Simulation summary

We ran r2SCAN+rVV10 on the reaction Si-O + H2O → Si-OH + H-O of one molecule with one Si-O bond in densified amorphous SiO2 (at one 1.63 Å bond picked as typical, with the attacked Si bonded to 4 O, and the leaving O to 2 Si at an angle of 131° to the bond, in the product) (remark: the glass is a bond-switching model; the attacked bond doesn't fully break) and found that its distance from the attacked Si to the leaving O is 1.89 Å, its distance from the attacked Si to the molecule's O is 1.69 Å, its distance from the molecule's O to the transferred H is 3.22 Å and its distance from the leaving O to the transferred H is 1.00 Å.
When the reaction Si-O + H2O → Si-OH + H-O of one molecule with one Si-O bond in OSG network (SiCOH) of composition Si₂₇C₁₈O₄₅H₅₄ with 1.5 silicon atoms per CH3 group (transition state of attack on Si bonded to 3 O and 1 C at one representative 1.62 Å bond, displacing O bonded to 2 Si at 150° to that bond) is calculated with r2SCAN+rVV10 (remark: the glass is a bond-switching model), the distance from the attacked Si to the leaving O is 1.94 Å, the distance from the attacked Si to the molecule's O is 1.80 Å, the distance from the molecule's O to the transferred H is 1.37 Å and the distance from the leaving O to the transferred H is 1.07 Å.